Calculated properties

crystal & system & theory & remark & result \\
\hline
bilayer of GaSe-type GaInS2 (S-In-Ga-S from the bottom) on GaSe sliding from AbbA BaaB to AbbA CbbC stacking & site order bottom to top, uppercase = anion, coherently strained layers & LDA & not checked against measurements & peak interlayer shear stress (out of AbbA BaaB stacking) 286 MPa \\
van der Waals heterobilayer of SnS$_2$ on GaS, antiparallel, sliding AbbA BaC → AbbA CbA & site order bottom to top, uppercase = anion, coherently strained layers & optB86b-vdW & not checked against measurements & peak interlayer shear stress (out of AbbA CbA stacking) 342 MPa \\